DFT results

According to HSE06, an O vacancy in amorphous InGaZnO4 of low density (5.53 g/cm³) (mean over 4 sites with 1 In + 1 Ga + 1 Zn around the O site, Fermi level at the conduction band minimum, against ½O2) (remark: a learned potential made the glass; not checked against measurements; some of its traps are shallow in r2SCAN, and may ionise in a larger cell) has an E^f (q = 0) of 3.54 eV.

At the RPBE//rev-vdW-DF2 level, cyclo[C(CH2CH3)CH2CH2CH2CH2CH2] adsorbed on Ru(10-11) (remark: the same calculation in rev-vdW-DF2 missed its lab check) shows an energy of formation from CH4(g) and H2(g) of 7.67 eV.

According to r²SCAN+rVV10//rev-vdW-DF2, SiH3/C54-TiSi2(111) (Si termination, Ti precoverage 17.6 nm⁻²) (lateral cell area: 1.36 nm²) (remark: the same calculation in rev-vdW-DF2 missed its lab check on clean surfaces; the program warned about an electronic state; an adsorbed state may be short-lived) has an energy of formation from SiH4(g) and H2(g) of -2.18 eV and a change in adsorption energy relative to the clean surface (positive = weaker binding) of -1.75 eV.

At the rev-vdW-DF2 level, the BN(CH3)2 adsorbate on Mo(110) (remark: this method missed its lab check) shows a reaction energy of formation from gaseous BH3, NH3, CH4 and H2 of -0.91 eV.

At the r²SCAN+rVV10//rev-vdW-DF2 level, SiCl2CH3 adsorbed on Ir(111) (remark: the same calculation in rev-vdW-DF2 missed its lab check) shows a reaction energy of formation from gaseous CH4, SiH4, HCl and H2 of -3.68 eV.

According to rev-vdW-DF2, the Rh(CH3C(O)CHC(CH2)O)(C2H4)2/Rh(211) adsorption system (remark: this method missed its lab check) has a formation energy taking Rh(s), CH4(g), H2O(g) and H2(g) as the reference states of 6.54 eV.

According to HSE06, F interstitial in amorphous In-Ga-O (In:Ga = 3:1) (fluoride site in the -1 state, F–cation distances 1.95 Å (Ga) and 2.33 Å (In), E_F at the CB edge, ref. ½F2) (remark: a learned potential made the glass; not checked against measurements; one site in one model) has an E^f (q = -1) of -2.47 eV.

According to optB88-vdW//rev-vdW-DF2, Si(CH3)2(OCH(CH2N(CH3)2)(CH3)) adsorbed on Cu(111) (remark: the same calculation in rev-vdW-DF2 missed its lab check) has a formation energy relative to CH4(g), NH3(g), H2O(g), SiH4(g) and H2(g) of 2.82 eV.